Computed values

Mg2Zr2CuAgAu2 (P-4m2) was studied in r²SCAN, where its bulk elastic modulus equals 116 GPa.
LiYS2 (R-3m) was studied in r²SCAN, where its bulk elastic modulus equals 51 GPa.
Within r²SCAN, AgAu14Al (P4/mmm) is found to have a bulk elastic modulus of 151 GPa.
Zr3Cu2In3 (P-62m) was studied in r²SCAN, where its bulk elastic modulus equals 109 GPa.
Within r²SCAN, NdOs4As12 (Im-3) is found to have a bulk elastic modulus of 145 GPa.
KPrP4O12 (C2/c) was studied in r²SCAN, where its bulk elastic modulus equals 30 GPa.
Within r²SCAN, VMn11Ga2Al2 (R-3m) is found to have a bulk elastic modulus of 94 GPa.
Within r²SCAN, La2MoO6 (I4_1/acd) is found to have a bulk elastic modulus of 104 GPa.